{"compound": "Hf10Ga6C", "space_group": "P-31m, no. 162", "method": "r2SCAN+SOC", "D(E) averaged from about 0.4 eV below to about 0.4 eV above EF [states/eV per atom]": 0.612}
{"compound": "LaYBi2", "space_group": "R-3m", "method": "LDA", "D(E) averaged from about 0.2 eV below to about 0.2 eV above EF [states/eV per atom]": 0.164, "average vF [10⁵ m/s]": 5.733, "GH [GPa]": 33.19, "E_VRH [GPa]": 84.27, "second-order elastic constant C11 [GPa]": 103.5, "second-order elastic constant C12 [GPa]": 31.71}
{"compound": "AlB2-type YSi2", "system": "silicon-site copper (Cu_Si), 1 of 16 replaced", "method": "TM", "D(E) averaged from about 0.4 eV below to about 0.4 eV above EF [states/eV per atom]": 0.466}
{"compound": "Ag8AlGa3", "space_group": "Cm, no. 8", "method": "PET-MAD-S 1.6 (machine-learned potential)", "aggregate shear-wave velocity VS [km s⁻¹]": 1.243, "Debye temperature derived from elastic moduli [K]": 163.6}
{"compound": "Mn3Co2", "space_group": "C2/c, no. 15", "method": "optPBE-vdW", "D(E) averaged from about 0.2 eV below to about 0.2 eV above EF [states/eV per atom]": 1.383}
{"compound": "BeGePAs", "space_group": "I212121", "system": "neutral P vacancy, 64-atom cell, from the pure elements", "method": "MACE-MPA-0 (machine-learned potential)", "E_f [eV]": 2.06}
{"compound": "Cu2SnP2(10-11) surface", "space_group": "P-3m1, no. 164", "system": "slab thickness = 11.8 Å", "method": "HSE06", "remark": "doubtful: it includes the strain energy of another functional's geometry", "E_surf [J m-2]": 0.48}
{"compound": "InAl4As4Sb", "space_group": "R3m", "system": "(11-20) surface, 8.3 Å film", "method": "SG4", "valence band maximum below the vacuum level [eV]": 5.01}
{"compound": "Co3Al2B2", "space_group": "Cmmm, no. 65", "method": "PBEsol", "average volume per atom [Å³/atom]": 9.6}
{"compound": "SrNiGe2", "space_group": "R-3m", "system": "(11-20) surface, 6.0 Å film", "method": "LDA", "remark": "doubtful", "D(E) averaged from about 0.2 eV below to about 0.2 eV above EF [states/eV per atom]": 0.581}
{"compound": "Rh6SnSb", "space_group": "Fm-3m, no. 225", "method": "HSE12s", "D(E) averaged from about 0.4 eV below to about 0.4 eV above EF [states/eV per atom]": 0.529}
{"compound": "Sc5GeS4", "system": "(110)-oriented film, ≈12-Å-thick layer, film plane {210} in the underlying cubic frame, outermost Sc exchanged for In", "method": "HSEsol+SOC", "electron work function [eV]": 4.38}